Simulation summary

Calculations on In₂NiAg (P3m1) (under 4 GPa) with PBEsol yield a calculated energy band gap of 0.0 eV. With HSE06, we obtain for Cu4Cd2SnSiS2Se6 (Cm) a calculated energy band gap of 1.2 eV. Calculations on Zn₈SSe₂Te₅ (Pmm2) with LC-ωPBE (remark: doubtful: differences from other cells or methods may come from unequal k-meshes, smearings or other settings) yield a calculated energy band gap of 6.1 eV. With HSE06+D3(BJ), we obtain for PtTiNb2S8 (P3m1) (at 1.5 GPa) a calculated energy band gap of 0.0 eV. With r2SCAN+D4, we obtain for Al₄GaN₂P₃ (I4̄m2) a calculated energy band gap of 0.2 eV. Calculations on Ni₂Ca₂O₅ (P4/mmm) ((110) in-plane biaxial strain of +3.6%, no out-of-plane cell relaxation) with LDA yield a calculated energy band gap of 0.0 eV. With PBEsol, we obtain for Ta2VFe3 (R-3m) (spins 120° order) a calculated energy band gap of 0.0 eV. Calculations on Al₂Cu₄Ru (I4mm) with HSE06 yield a calculated energy band gap of 0.0 eV. With GW (G0W0 from r2SCAN), we obtain for MnTlAgTe₂ (F222) (under 2 GPa) a calculated energy band gap of 1.3 eV. In experiments on Ga0.5In0.5Sb (alloy, F-43m), the band gap is 0.34 eV. With PBEsol+D3, we obtain for CuAu-ordered InGaSb2 (P-4m2) a calculated energy band gap of 0.0 eV. When unstrained AlAgSe2 (chalcopyrite, I-42d) is measured, the band gap is 2.55 eV. Calculations on AlAgSe₂ (P4̄m2) (+1.5% (001) biaxial strain) with r²SCAN yield a calculated energy band gap of 1.2 eV. Calculations on SnTaSe₂ (P6₃/mmc) with r2SCAN+SOC yield a calculated energy band gap of 0.0 eV.